Calculated properties

Crystal & Space group & System & Theory & Remark & Compression modulus [GPa] & expt. \\
\hline
Al2AsSb & P-4m2 & - & revPBE & - & 55 & - \\
In5P3Bi2 & I-4m2 & on the lattice of In5P3Sb2 & r2SCAN & - & 61 & - \\
WO2 & P63/mmc & - & r²SCAN+rVV10 & - & 120 & - \\
stishovite (silicon(IV) oxide) & - & - & MACE-MPA-0 (machine-learned potential) & - & 281 & bulk modulus 306 GPa (stishovite, adiabatic) \\
Al8C3Ge3 & C2/m & - & SevenNet-0 (machine-learned potential) & doubtful: it relaxed to a cell whose proportions differ from the given one's by over 8% & 77 & - \\
Y2AlN3 & Immm & - & SevenNet-l3i5+D3(BJ) (machine-learned potential) & - & 169 & - \\
In2GaSb2Bi & Imm2 & - & PBEsol & - & 42 & - \\
PbSiC2 & P3m1 & - & PBEsol & - & 145 & - \\